First-principles data

With GGA-PBEsol, we obtain for a (100)-oriented surface of Pt$_{2}$Au in I4/mmm, tetragonal (d$_{slab}$ = 4.2 Å) a work function of 5.29 eV.
With r2SCAN-L, we obtain for magnesium-site aluminum ($\mathrm{Al_{Mg}}$) in MgYZn$_{4}$ in P6/mmm, hexagonal (1/6 substitution) a density of states within about 0.4 eV of the Fermi level of 0.448 states/eV per atom.
Calculations on Ca$_{6}$TaO$_{8}$ in Fm$\bar{3}$m, cubic with GGA-PBEsol yield a density of states within about 0.4 eV of the Fermi level of 0.289 states/eV per atom, a shear modulus (Hill average) of 72.09 GPa, a Young's modulus (Hill average) of 177.1 GPa, an elastic constant C11 of 208.8 GPa, an elastic constant C12 of 58.55 GPa and an elastic constant C44 of 70.15 GPa.
With rMS-RPBEl, we obtain for Y4CoAg in C2/c a calculated band gap of 0.00 eV.
Calculations on a two-dimensional (2D) nanosheet of Hf$_{2}$ZrTaSe$_{8}$ in Pm, monoclinic (2L) with vdW-DF-cx yield a density of states within about 0.2 eV of the Fermi level of 0.316 states/eV per atom.
With GGA-PBEsol, we obtain for gallium-site aluminum ($\mathrm{Al_{Ga}}$) (site 2 of 2) in VGa$_{3}$ in I4/mmm, tetragonal (1/27 substitution) a substitution energy of -0.19 eV.
Calculations on a (111)-oriented surface of L12 TiIr$_{3}$ in Pm$\bar{3}$m, cubic (d$_{slab}$ = 11.1 Å) with HSE yield a work function of 4.96 eV.
With SCAN, we obtain for neutral germanium on the gallium site ($\mathrm{Ge_{Ga}}$) in Ga$_{6}$Ge$_{5}$ in R$\bar{3}$c, rhombohedral (44-atom host supercell, Ga-rich regime) (remark: doubtful: it includes the strain energy of another functional's geometry) a formation energy of 0.49 eV.
Calculations on a neutral Hf vacancy in Mg3Hf2TaN6 in C2/m (36-atom cell, from the pure elements) with SOGGA (remark: doubtful: it includes the strain energy of another functional's geometry) yield a formation energy of 6.33 eV.
With r²SCAN, we obtain for a neutral Ga-on-P antisite (site 2 of 4) in Ga3AlN2P2 in P1 (32-atom cell) a mean outward shift of the defect site's first shell of neighbours of 0.053 Å and a largest shift of a host atom of 0.164 Å.
With GGA-PBEsol, we obtain for a neutral titanium vacancy ($\mathrm{V_{Ti}}$) in HfWTi$_{2}$O$_{8}$ in C222, orthorhombic (36-atom supercell, referenced to the pure elements) (remark: doubtful) a formation energy of 2.53 eV.
Calculations on Ga$_{2}$Sn$_{2}$Bi in P4/mbm, tetragonal with r2SCAN+SOC yield a volume of 25.1 Å³/atom.